{"compound": "Ba₄SrCa₂", "space_group": "R-3m", "method": "r²SCAN", "mean Ba Bader volume [Å^3]": 52.6, "mean Sr Bader volume [Å^3]": 53.9, "mean Ca Bader volume [Å^3]": 62.3}
{"compound": "K₅BaNbP₄", "space_group": "Cc", "method": "HSE06", "calculated direct band gap [eV]": 1.91, "calculated fundamental gap including spin–orbit effects [eV]": 1.82}